rev-vdW-DF2//r2SCAN+rVV10 gives the removal of one surface atom as Co(g) on initially bare Co(0001), after adsorbing 6.3 Cl per nm² (0.63 nm² cell) (remark: not checked against measurements; an upper bound) an energy cost of removal at the easiest site found, with any ligands abstracted from the surface of 6.18 eV.
RPBE//r2SCAN+rVV10 predicts that the removal of one surface atom as H2O(g) on hydroxylated monoclinic ZrO2(001), with 7.5 bridging OH per nm², after adsorbing 0.9 HCl per nm² (1.07 nm² cell) (remark: not checked against measurements; an upper bound) has an energy cost of removal at the easiest site found, with any ligands abstracted from the surface of 0.76 eV.
rev-vdW-DF2//r2SCAN+rVV10 predicts that the removal of one surface atom as Ge(g) on Ge(100)-(2×1)-H with H–Ge–Ge–H dimers, after uptake of 3.1 O per nm² (1.28 nm² surface cell) (remark: not checked against measurements; a rebuilt layer, which a real surface needn't reach; an upper bound) has an energy cost of removal at the easiest site found, with any ligands abstracted from the surface of 4.25 eV.
r2SCAN+rVV10 gives the removal of one surface atom as SiF4(g) on rearranged form of amorphous Si3N4 with F and NH, after replacing 5.2 N per nm² by 3 F each (1.16 nm² surface cell) (remark: not checked against measurements; a rebuilt layer, which a real surface needn't reach; an upper bound; one patch of a glass that a learned potential made) an energy cost of removal at the easiest site found, with any ligands abstracted from the surface of 2.70 eV.
r2SCAN+rVV10 gives the removal of one surface atom as SiBr4(g) on Si(111)(2×2) + 2.6 Br/nm², adsorbed on the bare adatom–rest-atom surface (1.53 nm² surface cell) (remark: not checked against measurements; an upper bound) an energy cost of removal at the easiest site found, with any ligands abstracted from the surface of 5.18 eV.
rev-vdW-DF2//r2SCAN+rVV10 predicts that the removal of one surface atom as NF3(g) on NbN(100), initially unterminated, after 10.3 N/nm² were exchanged for 3 F each (0.78 nm² surface cell) (remark: not checked against measurements; a rebuilt layer, which a real surface needn't reach; an upper bound; the slab may be too thin) has an energy cost of removal at the easiest site found, with any ligands abstracted from the surface of 13.56 eV.
rev-vdW-DF2//r2SCAN+rVV10 gives the removal of one surface atom as CI4(g) on H-capped 4H-SiC(000-1) with 9.2 H per nm² swapped for I (one H on every top C before exchange) (0.98 nm² surface cell) (remark: not checked against measurements; an upper bound; on the hexagonally stacked one of this polytype's two terraces; this coverage is unstable against its neighbours, or a lower structure was missed) an energy cost of removal at the easiest site found, with any ligands abstracted from the surface of 0.41 eV.
HSE06//r2SCAN+rVV10 predicts that the removal of one surface atom as GaCl3(g) on clean In0.5Ga0.5As(110) surface after uptake of 5.5 Cl atoms/nm² (1.46 nm² surface cell) (remark: not checked against measurements; a rebuilt layer, which a real surface needn't reach; an upper bound; the alloy is an ordered stand-in) has an energy cost of removal at the easiest site found, with any ligands abstracted from the surface of 1.78 eV.
RPBE//r2SCAN+rVV10 predicts that the removal of one surface atom as CCl(g) on diamond(111), with one H on each top C atom, after replacing 13.7 H per nm² by Cl (0.88 nm² surface cell) (remark: not checked against measurements; an upper bound; its electronic state is in doubt; this coverage is unstable against its neighbours, or a lower structure was missed) has an energy cost of removal at the easiest site found, with any ligands abstracted from the surface of 4.10 eV.
rev-vdW-DF2//r2SCAN+rVV10 predicts that the removal of one surface atom as NH3(g) on initially bare ZrN(100), after adsorbing 28.6 H per nm² (0.84 nm² cell) (remark: not checked against measurements; a rebuilt layer, which a real surface needn't reach; an upper bound) has an energy cost of removal at the easiest site found, with any ligands abstracted from the surface of 1.96 eV.
r2SCAN+rVV10 gives the removal of one surface atom as Ge(g) on (100) surface of Si0.5Ge0.5, reconstructed p(2×2) with buckled dimers and initially bare, after adsorbing 13.1 O per square nanometre (1.23 nm² surface cell) (remark: not checked against measurements; a rebuilt layer, which a real surface needn't reach; an upper bound; one random arrangement of the alloy) an energy cost of removal at the easiest site found, with any ligands abstracted from the surface of 4.27 eV.
RPBE//r2SCAN+rVV10 predicts that the removal of one surface atom as AuF(g) on Au(100) slab, initially bare, with F surface coverage of 23.8 atoms per square nanometre (1.34 nm² surface cell) (remark: not checked against measurements; a rebuilt layer, which a real surface needn't reach; an upper bound) has an energy cost of removal at the easiest site found, with any ligands abstracted from the surface of 2.32 eV.